PBE predicts that Ag1 Co1 V1 (space group Imm2, #44) (under biaxial strain of +1.5% in the (001) plane) (remark: doubtful) has a distance from Co to its farthest first-shell neighbor of 2.405 Å and a lattice strain perpendicular to the (001) planes of -1.908 %.

PBEsol predicts that Co2 Fe1 (space group P-6m2, #187) (+2.4% equibiaxial strain in (0001), other strain components zero) (remark: doubtful) has a distance from Co to its farthest first-shell neighbor of 2.501 Å.

PBEsol predicts that Al4 Co1 Cu1 Ni2 (space group Pmmm, #47) (+1.5% uniaxial deformation along [001]) has a distance from Co to its farthest first-shell neighbor of 2.476 Å.

PBE predicts that Co1 Si1 V1 (space group Pnma, #62) (under biaxial strain of +0.5% in the (001) plane) has a distance from Co to its farthest first-shell neighbor of 2.286 Å and a lattice strain perpendicular to the (001) planes of -0.373 %.

LDA gives Co1 Fe1 Ni4 Pt2 (space group Pmmm, #47) (under biaxial strain of -1.6% in the (001) plane) a distance from Co to its farthest first-shell neighbor of 2.531 Å and a lattice strain perpendicular to the (001) planes of 1.942 %.

PBEsol predicts that Co1 Cu1 Si2 (space group Pmc2_1, #26) (under biaxial strain of +0.75% in the (001) plane) has a distance from Co to its farthest first-shell neighbor of 2.355 Å and a lattice strain perpendicular to the (001) planes of -0.665 %.

PBEsol predicts that marcasite-type cobalt diantimonide (+2% uniaxial deformation along [010]) has a distance from Co to its farthest first-shell neighbor of 2.546 Å and an average transverse strain of -0.348 %.

PBEsol predicts that Co7 Cu3 (space group Amm2, #38) (-2% uniaxial deformation along [010]) has a distance from Co to its farthest first-shell neighbor of 2.566 Å and an average transverse strain of 0.593 %.

PBE gives Co3NiSi8 (space group Cmmm) (+3% uniaxial strain along [100]) a distance from Co to its farthest first-shell neighbor of 2.351 Å and an average transverse strain of -0.829 %.

rev-vdW-DF2 gives Co1 Cu1 Te3 (space group C2/m, #12) (under biaxial strain of -2% in the (001) plane) a distance from Co to its farthest first-shell neighbor of 2.550 Å and a lattice strain perpendicular to the (001) planes of 2.475 %.

PBE predicts that CoPdNi2 (space group C2/m) (+2% uniaxial strain along [100]) has a distance from Co to its farthest first-shell neighbor of 2.624 Å and an average transverse strain of -0.533 %.

PBEsol gives Co1 Mn1 Ni2 (space group Pmmm, #47) (-1.2% uniaxial deformation along [100]) a distance from Co to its farthest first-shell neighbor of 2.467 Å and an average transverse strain of 0.287 %.

PBEsol gives Co1 Ni1 Si2 Ti2 (space group Amm2, #38) (under biaxial strain of +3% in the (010) plane) a distance from Co to its farthest first-shell neighbor of 2.989 Å and a lattice strain perpendicular to the (010) planes of -2.313 %.

PBE predicts that Co3 Rh1 (space group Cmmm, #65) (under biaxial strain of -0.8% in the (010) plane) has a distance from Co to its farthest first-shell neighbor of 2.565 Å and a lattice strain perpendicular to the (010) planes of 0.965 %.

PBE gives Co3 Fe4 Pt1 (space group Cmmm, #65) a distance from Co to its farthest first-shell neighbor of 2.491 Å.

PBE predicts that Co4GeSi3 (space group P21) (at 5 GPa) has a distance from Co to its farthest first-shell neighbor of 2.796 Å and a change in cell volume of -2.297 %.

PBE predicts that Co2 Ni1 Ru1 Si8 (space group P2/m, #10) (under biaxial strain of -2.4% in the (100) plane) has a distance from Co to its farthest first-shell neighbor of 2.326 Å and a lattice strain perpendicular to the (100) planes of 3.116 %.

PBEsol predicts that Co1 Pd1 (space group Pmmn, #59) (under biaxial strain of +1.5% in the (010) plane) has a distance from Co to its farthest first-shell neighbor of 2.986 Å and a lattice strain perpendicular to the (010) planes of -2.227 %.

PBE gives Co3 La2 (space group Cmce, #64) (under biaxial strain of +2% in the (001) plane) a distance from Co to its farthest first-shell neighbor of 2.443 Å and a lattice strain perpendicular to the (001) planes of -3.590 %.

PBE gives Co1 Fe3 Ni2 (space group Pmmm, #47) (at a pressure of 2.5 GPa) a distance from Co to its farthest first-shell neighbor of 2.531 Å and a change in cell volume of -1.272 %.

PBEsol predicts that cobalt monoboride (space group Pnma, #62) (-1% uniaxial deformation along [100]) has a distance from Co to its farthest first-shell neighbor of 2.117 Å and an average transverse strain of 0.312 %.

r²SCAN predicts that Co1 Ni3 Si2 (space group Pmc2_1, #26) has a distance from Co to its farthest first-shell neighbor of 2.668 Å.

PBE+D3(BJ) predicts that CoCuSb6 (space group Pmn21) (+1.5% uniaxial strain along [010]) has a distance from Co to its farthest first-shell neighbor of 2.693 Å and an average transverse strain of -0.717 %.

PBE predicts that Co11 Ru1 (space group Pmm2, #25) (under biaxial strain of -1% in the (001) plane) has a distance from Co to its farthest first-shell neighbor of 2.560 Å and a lattice strain perpendicular to the (001) planes of 0.791 %.